Calculated properties

crystal & system & method & remark & solution energy E_sol referenced to rutile-phase TiO2 and monoclinic HfO2 [eV per Ti] & doping-induced change in the vacuum level difference (dopant-side surface minus opposite surface) [eV] \\
\hline
vacuum-separated HfO2 (101) slab containing 6 cation planes and constructed from the tetragonal structure (space group P42/nmc) & indexed on a 3.6 × 3.6 × 5.2 Å cell, bare, doped with 1 Ti for Hf per 45 Å² cell, dopants in the outermost cation layer & PBEsol on r2SCAN+rVV10 geometries & not checked against measurements; includes the doped film's leaving its phase & -0.675 & 2.19 \\